gas-phase dissociative electron attachment e⁻ + ZrCl2(NEtMe) → ZrCl(NEtMe) + Cl⁻
functional: CCSD(T)//ωB97X-D3(BJ)
remark: not checked against measurements; a ground state's spin is unsure
thermochemical threshold energy at 0 K: 1.93 eV

gas-phase ion-pair formation e⁻ + PCl2(SMe) → PCl2⁻ + SMe⁺ (rearranged) + e⁻
functional: PBE0-D3(BJ)//ωB97X-D3(BJ)
remark: not checked against measurements
thermochemical threshold energy at 0 K: 9.14 eV

gas-phase dissociative ionization e⁻ + In(NH2)(NHtBu)2 → In(NHtBu)2⁺ + NH2 + 2 e⁻
functional: B2GP-PLYP-D3(BJ)//ωB97X-D3(BJ)
remark: not checked against measurements
thermochemical threshold energy at 0 K: 8.91 eV

gas-phase dissociative electron attachment e⁻ + SnMe3(NiPr2) → SnMe3⁻ + NiPr2
functional: r2SCAN-D4//ωB97X-D3(BJ)
remark: not checked against measurements
thermochemical threshold energy at 0 K: 0.83 eV

gas-phase dissociative electron attachment e⁻ + GaMe3(py) → GaMe2(py) + CH3⁻, py: pyridine
functional: PBE0-D3(BJ)//ωB97X-D3(BJ)
remark: not checked against measurements
thermochemical threshold energy at 0 K: 2.95 eV

gas-phase ion-pair formation e⁻ + RhCp(NCMe) → RhCp⁻ + MeCN⁺ + e⁻, NCMe: acetonitrile
functional: ωB97M-V//ωB97X-D3(BJ)
remark: not checked against measurements
thermochemical threshold energy at 0 K: 12.67 eV

ion-pair process e⁻ + MgCl(NiPr2)(g) → MgCl⁻(g) + NiPr2⁺(g, rearranged) + e⁻
functional: B2GP-PLYP-D3(BJ)//ωB97X-D3(BJ)
remark: not checked against measurements
thermochemical threshold energy at 0 K: 6.19 eV

reaction SnCl4(NH3)(g) + e⁻ → SnCl4⁺(g) + NH3(g) + 2e⁻
functional: CCSD(T)//ωB97X-D3(BJ)
remark: not checked against measurements
thermochemical threshold energy at 0 K: 11.95 eV

gas-phase dissociative ionization e⁻ + TiH(vinyl)3 → Ti(vinyl)3 + H⁺ + 2 e⁻
functional: CCSD(T)//ωB97X-D3(BJ)
remark: not checked against measurements; some of this molecule's thresholds have a large triples correction
thermochemical threshold energy at 0 K: 16.20 eV

gas-phase dissociative ionization e⁻ + GaCl2(hmds) → GaCl(hmds) + Cl⁺ + 2 e⁻, hmds: bis(trimethylsilyl)amido
functional: r2SCAN-D4//ωB97X-D3(BJ)
remark: not checked against measurements
thermochemical threshold energy at 0 K: 17.29 eV

gas-phase dissociative ionization e⁻ + CrCp(OH) → Cr(OH) + Cp⁺ + 2 e⁻
functional: PBE0-D3(BJ)//ωB97X-D3(BJ)
remark: not checked against measurements
thermochemical threshold energy at 0 K: 11.42 eV

gas-phase dissociative electron attachment e⁻ + BBr3(PMe3) → BBr3⁻ + PMe3
functional: CCSD(T)//ωB97X-D3(BJ)
remark: not checked against measurements
thermochemical threshold energy at 0 K: 0.64 eV

gas-phase dissociative electron attachment e⁻ + Te(OiPr)2 → Te(OiPr) + OiPr⁻
functional: CCSD(T)//ωB97X-D3(BJ)
remark: not checked against measurements
thermochemical threshold energy at 0 K: 0.76 eV

the gas-phase dissociative ionization e⁻ + CoH(iPr-amd) → CoH + iPr-amd⁺ (rearranged) + 2 e⁻, iPr-amd: N,N'-diisopropylacetamidinato
functional: PBE0-D3(BJ)//ωB97X-D3(BJ)
remark: not checked against measurements
thermochemical threshold energy at 0 K: 9.15 eV

gas-phase dissociative electron attachment e⁻ + TiH(vinyl)3 → Ti(vinyl)3 + H⁻
functional: r2SCAN-D4//ωB97X-D3(BJ)
remark: not checked against measurements
thermochemical threshold energy at 0 K: 1.85 eV

gas-phase dissociative ionization e⁻ + CoCl2(SMe2) → CoCl2 + Me2S⁺ + 2 e⁻
functional: CCSD(T)//ωB97X-D3(BJ)
remark: not checked against measurements
thermochemical threshold energy at 0 K: 9.65 eV

gas-phase dissociative electron attachment e⁻ + MgCl(OtBu) → Mg(OtBu) + Cl⁻
functional: CCSD(T)//ωB97X-D3(BJ)
remark: not checked against measurements
thermochemical threshold energy at 0 K: 1.27 eV

NiPr2⁻ formation from VCl3(NiPr2) by gas-phase DEA with loss of neutral VCl3
functional: r2SCAN-D4//ωB97X-D3(BJ)
remark: not checked against measurements
thermochemical threshold energy at 0 K: 2.33 eV

gas-phase dissociative ionization e⁻ + ScH(iPr)2 → ScH(iPr) + iPr⁺ + 2 e⁻
functional: ωB97M-V//ωB97X-D3(BJ)
remark: not checked against measurements; unsure, as CCSD(T) disagrees
thermochemical threshold energy at 0 K: 9.90 eV

gas-phase ion-pair formation e⁻ + S(OiPr)2 → S(OiPr)⁻ + OiPr⁺ (rearranged) + e⁻
functional: r2SCAN-D4//ωB97X-D3(BJ)
remark: not checked against measurements
thermochemical threshold energy at 0 K: 6.72 eV

the gas-phase ion-pair formation e⁻ + SeMe(SMe) → SeMe⁻ + SMe⁺ (rearranged) + e⁻
functional: r2SCAN-D4//ωB97X-D3(BJ)
remark: not checked against measurements
thermochemical threshold energy at 0 K: 8.67 eV

gas-phase dissociative ionization e⁻ + RhCp(vtms) → Rh(vtms)⁺ (rearranged) + Cp + 2 e⁻, vtms: vinyltrimethylsilane
functional: ωB97M-V//ωB97X-D3(BJ)
remark: not checked against measurements
thermochemical threshold energy at 0 K: 9.90 eV

the gas-phase dissociative ionization e⁻ + Cu(acac)(py) → Cu(py)⁺ + acac + 2 e⁻, acac: acetylacetonato, py: pyridine
functional: PBE0-D3(BJ)//ωB97X-D3(BJ)
remark: not checked against measurements
thermochemical threshold energy at 0 K: 9.48 eV

gas-phase ion-pair formation e⁻ + Co(CO)2(NO)(py) → Co(CO)(NO)(py)⁻ + CO⁺ + e⁻, py: pyridine
functional: PBE0-D3(BJ)//ωB97X-D3(BJ)
remark: not checked against measurements; the double hybrid and the other functionals disagree
thermochemical threshold energy at 0 K: 14.18 eV

the gas-phase dissociative electron attachment e⁻ + LaPhCl2 → LaPhCl⁻ (rearranged) + Cl
functional: B2GP-PLYP-D3(BJ)//ωB97X-D3(BJ)
remark: not checked against measurements
thermochemical threshold energy at 0 K: 4.32 eV

gas-phase dissociative ionization e⁻ + AlCl2(NEt2) → AlCl(NEt2)⁺ + Cl + 2 e⁻
functional: CCSD(T)//ωB97X-D3(BJ)
remark: not checked against measurements
thermochemical threshold energy at 0 K: 11.59 eV

gas-phase dissociative ionization e⁻ + V(NtBu)H3 → VH3⁺ (rearranged) + NtBu + 2 e⁻
functional: PBE0-D3(BJ)//ωB97X-D3(BJ)
remark: not checked against measurements
thermochemical threshold energy at 0 K: 10.80 eV

the gas-phase ion-pair formation e⁻ + Cr(CO)5(NCMe) → Cr(CO)5⁻ + MeCN⁺ + e⁻, NCMe: acetonitrile
functional: PBE0-D3(BJ)//ωB97X-D3(BJ)
remark: not checked against measurements; the double hybrid and the other functionals disagree
thermochemical threshold energy at 0 K: 10.90 eV

the gas-phase dissociative electron attachment e⁻ + BCl2(iPr-amd) → BCl2⁻ + iPr-amd, iPr-amd: N,N'-diisopropylacetamidinato
functional: r2SCAN-D4//ωB97X-D3(BJ)
remark: not checked against measurements
thermochemical threshold energy at 0 K: 3.90 eV

gas-phase dissociative ionization GeCl3(hfac) + e⁻ → GeCl3 + hfac⁺ (rearranged) + 2 e⁻, hfac: hexafluoroacetylacetonato
functional: ωB97M-V//ωB97X-D3(BJ)
remark: not checked against measurements
thermochemical threshold energy at 0 K: 12.94 eV

gas-phase dissociative electron attachment e⁻ + La(SiMe3)Cl2 → La(SiMe3)Cl + Cl⁻
functional: ωB97M-V//ωB97X-D3(BJ)
remark: not checked against measurements
thermochemical threshold energy at 0 K: 2.05 eV

gas-phase dissociative ionization e⁻ + TiF3(NMe2) → TiF2(NMe2)⁺ + F + 2 e⁻
functional: CCSD(T)//ωB97X-D3(BJ)
remark: not checked against measurements; some of this molecule's thresholds have a large triples correction
thermochemical threshold energy at 0 K: 13.35 eV